Computed values

According to r2SCAN+rVV10, monoclinic Ni<sub>3</sub>MnTe<sub>8</sub> in C2/m has a Te 5p electron count per atom (filled states) of 4.2 and an E<sub>F</sub>-referenced center of mass of the occupied Te 5p partial DOS of -3.48 eV.